Ga₂Sn₃ (#167); r2SCAN; electrons per atom (filled shells, Sn 5p) 2.2; band centre from the Fermi level (filled shells, Sn 5p) -3.32 eV